Au4Pd2La (I4/mmm) was studied in r2SCAN, where its mean atomic volume equals 19.2 A^3/atom. Within r2SCAN+rVV10, ReCl6 (R-3) is found to have a real permittivity ε′ at 633 nm of 7.8 and an imaginary permittivity ε″ at 633 nm of 8.7. Within r2SCAN, CsC2O2 (C2/m) is found to have a b-axis hole mass mh,b of 2.9 m₀, a hole mass along an axis tilted 4° from [10−1] of 12 m₀ and a mh* (27° from c*) of 18 m₀. Sn2UTl3Se6 (C2/m) was studied in HSE06, where its theoretical band gap equals 1.36 eV. Within r2SCAN, AlAu4Ge (C2/c) is found to have a real permittivity ε′ at 633 nm of -18 and an imaginary permittivity ε″ at 633 nm of 21. Ce2Ni21B6 (Fm-3m) was studied in r2SCAN, where its ε2 at 3 eV excluding the intraband (Drude) term equals 14 and its ε2 at 5 eV excluding the intraband (Drude) term equals 7.9. Within r2SCAN+rVV10, C12H24B2F8Na5NdO21 (R32) is found to have a me* (∥ ab) of 14 m₀ and an electron m* (∥ c) of 23 m₀. Within r2SCAN, CsCdPdF5 (Imma) is found to have a formation energy of -2.25 eV/atom. Rb2WCl2F4 (C2/m) was studied in r2SCAN+U, where its distance to the convex hull equals 0.0 meV/atom and its theoretical density equals 4.25 g cm⁻³. Within r2SCAN, La2ScRh4Ga3 (P-4m2) is found to have an ε2 at 0.5 eV excluding the intraband (Drude) term of 64, an ε2 at 0.75 eV excluding the intraband (Drude) term of 26, an ε2 at 1 eV excluding the intraband (Drude) term of 29, an ε2 at 1.25 eV excluding the intraband (Drude) term of 27, an ε2 at 1.5 eV excluding the intraband (Drude) term of 24 and an ε2 at 2 eV excluding the intraband (Drude) term of 18. KCeBr5 (C2/c) was studied in r2SCAN+rVV10, where its formation energy equals -1.79 eV/atom. Within r2SCAN+rVV10, PtSe4 (P21/c) is found to have a R at λ = 450 nm of 48 %, a R at λ = 550 nm of 48 %, a R at λ = 633 nm of 45 % and a R at λ = 650 nm of 45 %.